DFT results

Calculations on Ru(CH2CHCH2)2* on Ru(0001) with rev-vdW-DF2 yield a minimum Ru-Ru bond length between adsorbate and surface of 2.37 Å, a nearest surface Ru distance from adsorbate C of 2.16 Å, a longest C–C bond in the adsorbed species of 1.46 Å, a longest Ru-C bond length in the adsorbate of 2.20 Å, a Ru–H bond length in the adsorbate of 1.87 Å and a C–H bond length in the adsorbate of 1.17 Å.